formula, symmetry, case, method, remark, result, experiment
Rb2SiP2, No. 72, -, LAK, -, net magnetic moment μ 0.00 μ_B/atom, -
SmAlSF4, No. 6, -, r²SCAN+rVV10, -, density 4.85 g/cm3; energy relative to competing phases 68 meV per atom, -
La2Ga3Ge, No. 187, -, r²SCAN, -, atomic volume 23.6 A^3/atom, -
BPF6, Cm, -, r²SCAN+rVV10, -, calculated minimum direct band gap 7.14 eV, -
barium zirconium sulfide, No. 63, -, r²SCAN, -, calculated E_gap 0.99 eV, "BaZrS3 (perovskite, Pnma): band gap = 1.73 eV (direct, UV-Vis and photoluminescence)"
SrErCuFeO5, P4mm, "couplings: orders-hse06, transition: Néel, kelvin: 300", "HSE06 fit to orders, Monte Carlo", "classical, and 699 K with the quantum factor", "T_N (HSE06, fit to magnetic configurations) 315 K", -
In2RuVO8, No. 13, -, r²SCAN, -, formation energy per atom -1.79 eV atom⁻¹, -
Mn2Pd4As, No. 115, (113) facet, r²SCAN, -, surface energy per unit area 1.22 J m-2, -
Sr3Tc2O7, No. 139, -, HSE06, -, calculated E_gap 2.96 eV, -
CoPd5Si3, No. 38, -, r²SCAN, -, density 9.11 g/cm3; energy relative to competing phases 38 meV per atom; cohesive energy per atom 4.94 eV atom⁻¹; DOS at the Fermi level 0.30 per eV per atom, -
BaGdO, No. 129, -, "PET-OMat, harmonic, on a structure that the potential relaxed and DFT didn't", -, "MLIP-predicted lowest ω_opt(Γ) (< 0 if imaginary) 9 cm⁻¹; highest Γ-point phonon frequency without LO-TO splitting (machine-learning potential) 425 cm⁻¹; MLIP-predicted frequency of the softest cell-doubling mode (negative for an unstable mode) 4 cm⁻¹; largest imaginary phonon frequency from a machine-learning potential (given as negative, 0 if none) 0 cm⁻¹; highest phonon wavenumber calculated with a machine-learning force field 497 cm⁻¹; first moment of the normalised phonon DOS from a machine-learned potential 168 cm⁻¹", -
Li2B2Se5, No. 15, -, r²SCAN, -, net magnetic moment μ 0.00 μ_B/atom, -
LiBe4N3, No. 166, -, r²SCAN, -, shear modulus 143 GPa; E-modulus 332 GPa, -
LaMnAsTe, No. 59, -, r²SCAN+rVV10, -, shear modulus 30 GPa; E-modulus 77 GPa, -
Li3Mg2Ni2RuO8, No. 35, -, r²SCAN+U, -, net magnetic moment μ 0.00 μ_B/atom, -
HfTaN3, No. 12, -, r²SCAN, -, density 9.58 g/cm3; energy relative to competing phases 58 meV per atom; cohesive energy per atom 7.23 eV atom⁻¹, -
Li3O, No. 129, -, r²SCAN, -, formation energy per atom -1.47 eV atom⁻¹, -
BaGeSb2, No. 122, (111) facet, r²SCAN, -, surface energy per unit area 0.41 J m-2, -
Nb7S9, R3, -, r²SCAN+rVV10, -, density 5.65 g/cm3; energy relative to competing phases 61 meV per atom; cohesive energy per atom 5.93 eV atom⁻¹; DOS at the Fermi level 0.26 per eV per atom, -
Sc3O4, No. 12, -, r²SCAN, -, density 3.93 g/cm3; energy relative to competing phases 83 meV per atom; cohesive energy per atom 6.94 eV atom⁻¹, -
FeCoGe2, No. 160, -, r²SCAN, the magnetic order is undecided, maximum atomic magnetic moment μ_max 3.09 μ_B; saturation magnetisation μ_0M_s 0.79 T; magnitude of the spin polarisation of the Fermi-level density of states 35 %; energy by which FM order is favored over the best competing order 1 meV per magnetic atom, -
GaCl2F, No. 2, -, r²SCAN+rVV10, -, density 3.10 g/cm3, -
YCr2As3, No. 63, -, r²SCAN+rVV10, -, density 6.24 g/cm3; energy relative to competing phases 198 meV per atom; cohesive energy per atom 4.19 eV atom⁻¹; DOS at the Fermi level 0.26 per eV per atom, -
Be3SiB2, P31, -, r²SCAN, -, bulk modulus B_0 163 GPa, -
K3OsTa2O6(BO3)2, No. 46, -, r²SCAN, -, bulk modulus B_0 162 GPa, -
VMnAu, P4/nmm, -, PBEsol, -, atomic volume 13.5 A^3/atom, -
Ti4GeN3, No. 194, (20-23) facet, r²SCAN, -, surface energy per unit area 1.89 J m-2, -
Ti11Co2NiC11, No. 123, "double counting: fixed, bands: pbesol, kelvin: 600", "PBEsol+DMFT at 600 K with a fixed double counting, paramagnetic", -, "calculated paramagnetic-phase band gap from dynamical mean-field theory 0.0 eV; mass renormalisation factor within DMFT 2.56; linear specific-heat coefficient γ (DMFT, per f.u.) 104.0 mJ/(mol K²); largest long-lived local moment of the paramagnet along a single axis from dynamical mean-field theory 1.04 μ_B; largest equal-time local moment ⟨m_z²⟩^(1/2) from dynamical mean-field theory (DMFT) 1.63 μ_B", -
Ta2VO6, P42/mnm, -, r²SCAN+U, -, formation energy per atom -3.03 eV atom⁻¹, -
bismuth vanadate, No. 40, -, r²SCANh, -, net magnetic moment μ 0.00 μ_B/atom, -
γ-sodium aluminate, -, -, r²SCAN+rVV10, -, shear modulus 42 GPa; E-modulus 108 GPa, -
Nb2VO7, No. 5, -, r²SCAN+U+rVV10, -, net magnetic moment μ 0.00 μ_B/atom, -